Formula, System, Functional, Remark, Result
"amorphous SiO2 with 4.1 OH/nm², functionalized by O-H* + WCl5 → O-WCl4* + HCl", "reaction WCl4* + H2 → WHCl3* + HCl, A = 1.45 nm², P = 10 Pa", transition-state theory on HSE06-D3(BJ)//r²SCAN+rVV10, not checked against measurements; one patch of a glass that a learned potential made; the precursor's own reaction is doubtful; the saddle may be that of another motion; the slab has a lower form, "log10 of the net rate per site in s⁻¹ at 150 °C, ignoring competing reactions -7.9; log10 of the net rate per site in s⁻¹ at 250 °C, ignoring competing reactions -5.4; log10 of the net rate per site in s⁻¹ at 350 °C, ignoring competing reactions -3.9; log10 of the net rate per site in s⁻¹ at 450 °C, ignoring competing reactions -2.7"
"Si-H/NH-terminated β-Si3N4(0001) (6.0 and 6.0 nm⁻², respectively)", "bis(ethylcyclopentadienyl)ruthenium adsorbed, A = 1.50 nm², P = 10 Pa", transition-state theory on r²SCAN+rVV10, not checked against measurements, "log10 θeq of the intact molecule at 250 °C, neglecting reactions -7.1"
a-HfO2 (6.7 OH/nm²), "H2O adsorbed on a full inhibitor layer of 1,2,4-triazole (bound by triazole + OH* → C2H2N3* + H2O; 4.2 per nm²), supercell area of 1.19 nm²", ωB97M-V//r²SCAN+rVV10, r2SCAN+rVV10 missed its lab check on layers' densities and losses; one patch of a glass that a learned potential made, molecular adsorption energy (negative if bound) -1.00 eV
ruthenium (0001) surface with an ordered (2×2) oxygen adlayer in hcp hollows at 1/4 monolayer coverage, "reaction Ru(tmm)(CO)3 → Ru(tmm)(CO)2* + CO* (Ru(tmm)(CO)3 = tricarbonyl(trimethylenemethane)ruthenium) at a full inhibitor layer of aniline (bound by aniline → C6H6N* + ½ H2; 4.0 per nm²), less one molecule per cell,, A = 1.76 nm², P = 10 Pa", transition-state theory on rev-vdW-DF2//r²SCAN+rVV10, "not checked against measurements; a higher saddle may lie on the way; from a constrained structure, not a true saddle; the top may be a constrained point on the way into the layer; with estimated vibrations", "Ea(from adsorbed state, 250 °C) in the Arrhenius rate law 0.58 eV; log10 of the rate constant from the adsorbed state in s⁻¹ at 250 °C 4.4; log10(k_rev/s⁻¹) at 250 °C 7.3; lg(rf / s⁻¹) per site, reverse reaction excluded, T = 250 °C -2.2"
bare Cu(111), "reaction HfCp(NMe2)3 → C11H22HfN3* + H* (by C-H scission; HfCp(NMe2)3 = (cyclopentadienyl)tris(dimethylamido)hafnium) at a full inhibitor layer of (dimethylamino)dimethyl(octyl)silane (bound by SiMe2(nOct)(NMe2) → SiC12H28N* + ½ H2; 1.3 per nm²), 1.48 nm² cell", rev-vdW-DF2//r²SCAN+rVV10, "not checked against measurements; a product has no bond to the surface, and might desorb; the inhibitors move aside, over an unknown barrier", ΔE_rxn (separated reactants → adsorbed products) 0.56 eV
clean (110) surface of tungsten, "(tert-butyl)(dimethylamino)dimethylsilane adsorbed, A = 1.13 nm², P = 10 Pa", transition-state theory on optB88-vdW//r²SCAN+rVV10, not checked against measurements, "log10 θeq of the intact molecule at 250 °C, neglecting reactions -6.6"
bare TiN(100) slab, "Mo(CO)6 adsorbed on a full inhibitor layer of trichloro(propyl)silane (bound by Si(nPr)Cl3 → SiC3H7Cl2* + Cl*; 1.7 per nm²), supercell area of 1.78 nm²", rev-vdW-DF2//r²SCAN+rVV10, not checked against measurements, molecular adsorption energy (negative if bound) -0.83 eV
H-passivated Ge(100)-2×1 with each dimer atom bonded to one H, "reaction B2H6 → B2H5* + H* (with further changes of bonds), A = 1.28 nm², P = 10 Pa", transition-state theory on r²SCAN+rVV10, "this method missed its lab check on sticking probabilities; a lower path may exist; other bonds change too; the product can fall back, so it assumes a further step that takes 1 s; with estimated vibrations", "log10 of the net rate per site in s⁻¹ at 150 °C, ignoring competing reactions -32.4; log10 of the net rate per site in s⁻¹ at 250 °C, ignoring competing reactions -27.1; log10 of the net rate per site in s⁻¹ at 350 °C, ignoring competing reactions -24.6; log10 of the net rate per site in s⁻¹ at 450 °C, ignoring competing reactions -22.8"
a-Al2O3 (7.2 OH/nm²), "reaction [C2H5O]* + Mo(NtBu)2(NMe2)2 → NMe2* + [C2H5O]Mo(NtBu)2(NMe2) (Mo(NtBu)2(NMe2)2 = bis(tert-butylimido)bis(dimethylamido)molybdenum) at a full inhibitor layer of ethanol (bound by EtOH + OH* → C2H5O* + H2O; 5.4 per nm²), less one molecule per cell,, A = 1.11 nm², P = 10 Pa", transition-state theory on ωB97M-V//r²SCAN+rVV10, "not checked against measurements; crowded by its periodic images; from a constrained structure, not a true saddle; one patch of a glass that a learned potential made; the constraint may raise the top; the slab has a lower form; with estimated vibrations", log10 of the rate constant from the adsorbed state in s⁻¹ at 250 °C -6.9
"Mo native oxide, modeled as a-MoO3 with 4.1 OH/nm²", "reaction Hf(NMe2)4 → Hf(NMe2)3* + NMe2* (Hf(NMe2)4 = tetrakis(dimethylamido)hafnium) at a full inhibitor layer of acetic acid (bound by AcOH + OH* → C2H3O2* + H2O; 4.1 per nm²), less one molecule per cell,, supercell area of 1.46 nm²", optB88-vdW//r²SCAN+rVV10, "not checked against measurements; a structure isn't fully relaxed; from a constrained structure, not a true saddle; one patch of a glass that a learned potential made; the reference layer relaxed to a lower form", "transition-state energy difference between the inhibited and uninhibited surfaces (inhibited − uninhibited, each at its best site) -0.12 eV"
hydroxylated wz-ZnO(0001) slab with a bridging OH surface density of 5.6 nm⁻², "reaction O-H* + HfCl4 → O-HfCl3* + HCl at a full inhibitor layer of (dimethylamino)trimethylsilane (bound by SiMe3(NMe2) + H* → SiC3H9* + C2H7N; 2.8 per nm²), less one molecule per cell,, A = 1.44 nm², P = 10 Pa", transition-state theory on optB88-vdW//r²SCAN+rVV10, "not checked against measurements; from a constrained structure, not a true saddle; the polar slab has an unscreened field; the products lie above the transition state; with estimated vibrations", "Ea(from adsorbed state, 250 °C) in the Arrhenius rate law 0.84 eV; log10 of the rate constant from the adsorbed state in s⁻¹ at 250 °C 5.0; log10 of the reaction probability per impingement at T = 250 °C 0.0"
clean (111) surface of iridium, "MoO2Cl2 adsorbed on a full inhibitor layer of (dimethylamino)trimethylsilane (bound by SiMe3(NMe2) → SiC5H14N* + ½ H2; 1.9 per nm²), less one molecule per cell,, A = 1.59 nm², P = 10 Pa", transition-state theory on optB88-vdW//r²SCAN+rVV10, not checked against measurements; with estimated vibrations, "log10 θeq of the intact molecule at 400 °C, neglecting reactions 0.0"
"AlN(0001), with NH2 on three in four of the top Al atoms and NH3 on the rest, carrying the product of N-H* + Ru(EtCp)(dmpd) → N-Ru(EtCp)* + Hdmpd", "H2 adsorbed, A = 1.00 nm², P = 10 Pa", transition-state theory on r²SCAN+rVV10, not checked against measurements; the polar slab has an unscreened field; the precursor's own reaction is doubtful, "log10 θeq of the intact molecule at 250 °C, neglecting reactions -6.4"